Q: What does rev-vdW-DF2 give for an In substitutional on Ti (In_Ti) in HfTiS2Se2 in P2/m, monoclinic (1 in every 4 substituted)?
A: The density of states within about 0.4 eV of the Fermi level is 0.254 states/eV per atom.